Computed values

r2SCAN run on amorphous InGaZnO4, Ga atom (bonded to 5 O; 3.62 Å from the defect) at an O vacancy (charge +2; the missing O was bonded to 2 In, 1 Ga and 1 Zn; nearest metals In at 2.3 Å, Zn at 2.4 Å, In at 2.5 Å, Ga at 2.8 Å and Zn at 3.3 Å) (remark: such values missed their lab check; a learned potential made the glass) finished: quadrupole interaction constant C_Q of the ⁷¹Ga nucleus = -18.8 MHz, asymmetry parameter η of the electric field gradient tensor = 0.46